AcSi (Cmcm), (021) surface / r2SCAN+rVV10 / work function: 2.33 eV
Co₂GaAl(210) (Fm3̄m) / DFT (r2SCAN) / work function: 4.36 eV
Pt₃Te₇(0001) (P3̄) / r2SCAN+rVV10 / work function: 4.97 eV
IrPt₂(0001) (P3̄m1) / DFT (r2SCAN) / work function: 5.64 eV
YRh₂(112̄2) (P6₃/mmc) / DFT (r2SCAN) / work function: 3.69 eV
Sr₃Pt₂Cu(102) (Pnma) / DFT (r2SCAN) / work function: 2.67 eV
Ti5Ge4 (Pnma), (121) surface / DFT (r2SCAN) / work function: 4.35 eV
Sc₂Re₃Os(112̄2) (P6₃/mmc) / DFT (r2SCAN) / work function: 4.08 eV